compound & space group & theory & result \\
\hline
yttrium hafnium nitride (YHf4N6) & Cmcm, #63 & DFT (r2SCAN) & density of states at the Fermi level with spin-orbit coupling 0.10 per eV per atom; atomization energy per atom with SOC 7.14 eV/atom \\
Rb3PuBr6 & P21/c & r2SCAN+U & average Rb Bader charge 0.86 e; average Pu Bader charge 1.96 e; average Br Bader charge -0.76 e \\